Calculated properties

Formula & Symmetry & System & Functional & Remark & Result \\
\hline
zinc-blende boron nitride & - & C–O complex (C_N–O_N), charge +1, spin 1/2, about C1 symmetry, nucleus: N with 4 B at 1.56 to 1.59 Å, 2.51 Å from the atom with the most spin & r²SCAN on HSE06 geometries & in a test radical the isotropic part was over 25% off the all-electron value & isotropic hyperfine parameter A_iso of ¹⁴N 6.22 MHz; ¹⁴N anisotropic hyperfine constant b (A∥ = a + 2b) 3.16 MHz \\
α-gallium nitride & - & Al–B complex (Al_Ga–B_Ga), charge +1, spin 1/2, about Cs symmetry, nucleus: N with 1 Al at 1.89 Å and 3 Ga at 1.95 to 1.96 Å, 2.89 Å from the atom with the most spin & DD-PBE0 on HSE06 geometries & - & isotropic hyperfine parameter A_iso of ¹⁴N 4.07 MHz; ¹⁴N anisotropic hyperfine constant b (A∥ = a + 2b) 2.54 MHz; C_Q(¹⁴N) -0.77 MHz; Voronoi spin population of the atom 0.044 electrons \\
wurtzite aluminum nitride & P63mc & Y–Zn complex (Y_Al–Zn_Al), charge +1, spin 1, about C1 symmetry, nucleus: N with 2 Al at 1.87 to 1.93 Å, 1 Zn at 1.96 Å and 1 Y at 2.18 Å, with the most spin & r²SCAN on HSE06 geometries & in a test radical the isotropic part was over 25% off the all-electron value & isotropic hyperfine parameter A_iso of ¹⁴N 18.4 MHz; ¹⁴N anisotropic hyperfine constant b (A∥ = a + 2b) 12.5 MHz \\
beta-Si3N4 & P63/m & B on Si's site next to Hf on Si's site, charge 0, spin 1/2, about Cs symmetry, nucleus: N with 3 Si at 1.75 to 1.76 Å, 2.82 Å from the atom with the most spin, mean of 2 alike & r²SCAN on HSE06 geometries & in a test radical the isotropic part was over 25% off the all-electron value & isotropic hyperfine parameter A_iso of ¹⁴N 7.70 MHz; ¹⁴N anisotropic hyperfine constant b (A∥ = a + 2b) 4.75 MHz \\